First-principles data

At the SCAN+rVV10 level, AsBiK6 (P-6m2) shows a formation enthalpy of -0.43 eV/atom.
At the LDA level, Hf2S5SeSn (P3m1) (remark: doubtful: it includes the strain energy of another functional's geometry) shows a formation enthalpy of -1.24 eV/atom.
According to rev-vdW-DF2, F2H2Sn (C2/c) has a formation enthalpy of -1.18 eV/atom.
At the GGA-PBEsol level, intermetallic TiCo3Al2 (P4/mmm) shows a formation enthalpy of -0.58 eV/atom.
According to LDA, Na2AgCl (Cmcm) (remark: doubtful: it relaxed to a cell whose proportions differ from the given one's by over 8%) has a formation enthalpy of -0.91 eV/atom.
According to optPBE-vdW, Fe2Ni7 (P-62m) (remark: doubtful: it includes the strain energy of another functional's geometry) has a formation enthalpy of 0.00 eV/atom.
At the r²SCAN level, Al5Co2NiRhRu (Amm2) shows a formation enthalpy of -0.74 eV/atom.
At the GGA-PBEsol level, CNi2P2Sr2 (C2/m) shows a formation enthalpy of -0.53 eV/atom.
At the HSE level, Y2BiS2 (I4/mmm) shows a formation enthalpy of -1.48 eV/atom.
According to SevenNet-0 (machine-learned potential), FeMoB2 (Amm2) has a formation enthalpy of -0.48 eV/atom.
According to RPA@r²SCAN, KSScSe (R3m) (remark: doubtful: it includes the strain energy of another functional's geometry) has a formation enthalpy of -1.97 eV/atom.
At the r²SCAN level, intermetallic Pd4In (Imma) shows a formation enthalpy of -0.34 eV/atom.
At the r²SCAN level, nickel copper zinc selenide (NiCuZn2Se4) (I-42m) shows a formation enthalpy of -0.46 eV/atom.
At the HSE level, strontium tin bromide (Sr2SnBr8) (C2/m) (remark: doubtful: it includes the strain energy of another functional's geometry) shows a formation enthalpy of -1.57 eV/atom.
According to SCAN, ZrSi5C6 (P-4m2) (remark: doubtful: it includes the strain energy of another functional's geometry) has a formation enthalpy of -0.20 eV/atom.
At the GGA-PBEsol level, intermetallic V4Os3Co (P4/mmm) shows a formation enthalpy of -0.20 eV/atom.